r2SCAN+rVV10 run on LaNiSb (No. 194) finished: enthalpy of formation = -0.97 eV per atom